According to LC-ωPBE-D3(BJ)/SMD//B3LYP-D4, the NH3-promoted aqueous hydrolysis of the B–O bond in the borosilicate glass model cluster BF2–OSi(OH)3 (3 additional explicit H₂O, etchant at 1 mol L⁻¹, associative reaction path) (remark: this method missed its lab check) has a Gibbs energy of the reactant complex relative to the separated reactants (25 °C) of 6.8 kJ/mol, a Gibbs energy of the first intermediate relative to the separated reactants (adduct, 25 °C) of -81.6 kJ/mol, a Gibbs energy of the second transition state relative to the separated reactants (H transfer, 25 °C) of -18.4 kJ/mol, a Gibbs energy of the second intermediate relative to the separated reactants (adduct, 25 °C) of -17.4 kJ/mol and a Gibbs energy of the product complex relative to the separated reactants (25 °C) of -73.9 kJ/mol.

At the harmonic transition-state theory on r²SCAN+rVV10//rev-vdW-DF2 level, the reaction Al(C2H5)3* → Al(C2H5)2* + C2H5* on Al-terminated γ-TiAl(110) precovered with 7.3 Br per nm² (1.37 nm² cell) (remark: the same calculation in rev-vdW-DF2 missed its lab check on clean surfaces' barriers; the surface itself rearranges; the layer has a lower arrangement that the search missed; the saddle has no imaginary mode on a rigid slab; may include a further rebuilding of the surface; the saddle is mainly another motion than the bond's breaking; the slab's lower magnetic state isn't used; may be too fast, as any rise to the separated fragments isn't counted) shows a log10 of the forward rate constant in s⁻¹ (200 °C) of 6.4, a log10 of the forward rate constant in s⁻¹ (300 °C) of 7.5 and a log10 of the forward rate constant in s⁻¹ (400 °C) of 8.2.